crystal	space group	system	functional	result	experimental value
HfSnS4	C2/m	neutral Hf interstitial, 36-atom cell	HSE06+D3(BJ)	calculated largest Eg near the Fermi energy 0.588 eV; calculated energy gap between occupied and unoccupied states 0.000 eV	-
MgCd2Zn2O5	I-4m2	-	r2SCAN	calculated largest Eg near the Fermi energy 0.842 eV; calculated energy gap between occupied and unoccupied states 0.842 eV	-
BaWN3	P1	O substituting for N (site 5 of 6), 1 in 18	DD-r2SCANH	calculated largest Eg near the Fermi energy 1.509 eV; calculated energy gap between occupied and unoccupied states 1.509 eV; total spin moment ms of the cell 1 μB; largest local magnetic moment (spin contribution) 0.257 μB	-
monoclinic YNbO4	-	Hf_Y, 1 out of 8	PBEsol	calculated largest Eg near the Fermi energy 3.422 eV; calculated energy gap between occupied and unoccupied states 0.000 eV	undoped YNbO4 (C2/c): optical gap 4.4 eV (luminescence excitation spectrum)